Computed values

r2SCAN predicts that BaNi6Cr6GeO18 (R-3) has an elastic bulk modulus of 171 GPa, a shear modulus of 98 GPa and a Young's modulus of elasticity of 247 GPa.